First-principles data

We ran r2SCAN meta-GGA on orthorhombic SnZn$_5$Rh$_6$ (#65) (remark: metallic, and in good metals electrons carry most of the heat) and found that its bulk modulus divided by modulus of rigidity is 2.26, its longitudinal speed of sound is 5.39 km/s, its transverse sound velocity is 2.85 km/s, its average sound velocity is 3.18 km/s, its Debye temperature (Θ$_D$) is 395 K and its minimum lattice thermal conductivity is 1.1 W/(m·K).

We ran r2SCAN+rVV10 on monoclinic CdGe$_5$Br$_{12}$ (#12) and found that its out-of-plane hole effective mass (⊥ ab) is 1.6 m_0, its hole effective mass along a is 2.6 m_0 and its effective mass of holes in the b direction is 2.7 m_0.

When LiAc3Cr2O9 (C2) is calculated with r2SCAN+U, the E(VB) − E(VB−1) in the spin channel of the valence-band maximum is 0.01 eV.

When orthorhombic FeLiN (#62) is calculated with r2SCAN meta-GGA, the electron effective mass m$_n$* (density of states) is 1.1 m_0, the conduction band effective density of states N$_c$ at 300 K is 3e+19 cm⁻³, the energy offset of the next same-spin conduction band is 0.56 eV, the effective mass (holes) is 3.9 m_0, the hole density-of-states effective mass is 10 m_0 and the effective valence band density of states (300 K) is 8.4e+20 cm⁻³.